DFT results

A surface Ge atom (bonded to 2 Ge, and to O of the adsorbate; 0.2 Å above the adsorbate-free surface's top heavy atom) beside reacted N2O (split into N2 (with no bond to the surface) and O (on Ge)) on bare Ge(100) in the p(2×2) buckled-dimer reconstruction (surface coverage 0.78 nm⁻²) was studied in PBEsol ΔSCF on r2SCAN+rVV10 geometries (remark: a 3p hole stands in for the 3d one; other products may be lower), where its binding energy E_b of the germanium 3d5/2 level with respect to the vacuum level of the surface without adsorbates (calibrated to one measured line) equals 33.91 eV and its germanium 3d5/2 core-electron binding energy shift (ΔCEBE) from the same level in the substrate equals 0.09 eV.
AlCl3 adsorbed on a full inhibitor layer of (dimethylamino)trimethylsilane (bound by SiMe3(NMe2) → SiC5H14N* + ½ H2; 2.0 per nm²) on clean (110) facet of W (surface cell area 1.48 nm²) was studied in transition-state theory on rev-vdW-DF2//r2SCAN+rVV10 (remark: not checked against measurements; with estimated vibrations), where its Arrhenius desorption activation energy of the intact molecule at 250 °C equals 1.16 eV, its log10 k_des (k_des in s⁻¹) for desorption of the intact molecule at 150 °C equals 2.8, its log10 k_des (k_des in s⁻¹) for desorption of the intact molecule at 250 °C equals 5.5 and its log10 k_des (k_des in s⁻¹) for desorption of the intact molecule at 350 °C equals 7.3.
a two-atom system of uncharged Cd and La in free space (lowest potential curve found, separated-atom asymptote set to zero) was studied in scalar-relativistic r2SCAN (remark: not checked against measurements), where its pair interaction energy at an interatomic distance of 0.35 Å equals 9736.1 eV, its pair interaction energy at an interatomic distance of 0.4 Å equals 6795.6 eV, its pair interaction energy at an interatomic distance of 0.45 Å equals 4878.2 eV, its pair interaction energy at an interatomic distance of 0.5 Å equals 3586.2 eV, its pair interaction energy at an interatomic distance of 0.6 Å equals 1985.3 eV and its pair interaction energy at an interatomic distance of 0.7 Å equals 1163.7 eV.
Within optB88-vdW//rev-vdW-DF2, bond scission in CHCHCHCHC* yielding CCHCHCHC* + H* on hexagonal MoSi₂(101̄1) terminated by Si atoms (remark: not checked against measurements) is found to have a reaction energy E_rxn, non-interacting separate adsorbates of 0.24 eV.
Within r2SCAN + transition-state theory with r2SCAN vibrations, PdSi [Pnma] (no deviation from stoichiometry) (remark: this method missed its lab check on diffusion in compounds; a lower path may exist) is found to have an E_a(D_f.u., ∥ b, 300 °C) for net transport of whole formula units, non-tracer of 2.34 eV, a common logarithm of the b-axis net-transport diffusivity (not the tracer value) of whole formula units in cm²/s at 100 °C of -32.9, a common logarithm of the b-axis net-transport diffusivity (not the tracer value) of whole formula units in cm²/s at 300 °C of -21.9, a common logarithm of the b-axis net-transport diffusivity (not the tracer value) of whole formula units in cm²/s at 400 °C of -18.8, a D_0,b(formula unit), net transport, not tracer of 0.05 cm²/s and a pressure-derived activation volume V_a of the formula-unit mass-transport diffusivity (non-tracer), along [010] of 0.93 atomic volumes.
A Cu-on-Si substitution in sinoite (Si₂N₂O) (charge +1, spin 2, about C1 symmetry, nucleus: N with 2 Si at 1.74 to 1.75 Å and 1 Cu at 1.88 Å, 1.88 Å from the atom with the most spin) was studied in DFT-HSE06, where its ¹⁴N HFC principal value A_ii (lowest in magnitude) equals 2.51 MHz, its ¹⁴N A-tensor eigenvalue of intermediate magnitude equals 6.89 MHz, its largest-magnitude principal value of the ¹⁴N hyperfine tensor equals 26.3 MHz and its core contribution to A_iso(¹⁴N) equals -8.98 MHz.
the aqueous cleavage of the Si-O bond of SiH2(OH)-OSiH3 (a cluster model of hydrogen silsesquioxane) by acid hydrolysis with H3O⁺ (plus 3 explicit H2O, etchant conc. 1 M, proceeding associatively) was studied in r2SCAN-D4/SMD//B3LYP-D4 (remark: this method missed its lab check; the change with temperature is unreliable; probably too high, as the hydronium must stay beside the bond), where its common logarithm of the transition-state theory (TST) rate per bond per second in 1 molar etchant at 80 °C equals -0.1 and its common logarithm of the transition-state theory (TST) rate per bond per second in 1 molar etchant at 160 °C equals 0.6.
Within DFT-r2SCAN, a Zn atom (neighbours O at 1.90, 1.92, 1.99 and 2.12 Å; nearest metal Ga at 2.83 Å; 6.59 Å from the defect) at an O vacancy (charge +1; the missing O was bonded to 3 In and 1 Zn; nearest metals In at 2.3 Å, In at 2.4 Å, Zn at 2.5 Å, In at 2.8 Å and Ga at 3.0 Å) in a-In–Ga–Zn–O with cation ratio In:Ga:Zn = 2:1:3 (remark: a learned potential made the glass; this form is never the stable one in HSE06) is found to have a local s spin magnetization inside the PAW sphere of -0.002 electrons, an α minus β p-electron population in the atom's PAW sphere of -0.001 electrons and a d spin density integrated over the atom's PAW sphere of 0.003 electrons.